Simulation summary

zinc-blende beryllium selenide in F-43m, #216, +0.8% biaxial strain parallel to (110) | r²SCAN | volume 17.5 Å³ per atom